Ga5CuS8 (F-43m), phosphorus incorporated on the sulfur sublattice (P_{S}) | the study of a defect (r²SCAN, against HSE06's band edges) | defect formation energy for a midgap Fermi level, minimized over the allowed atomic chemical potentials 1.06 eV
lithium metaaluminate (P41212), (100) surface plane | band alignment in G0W0 (on r²SCAN's bands) | ionization energy (G0W0) 9.05 eV | EA (G0W0, most stable surface) 0.76 eV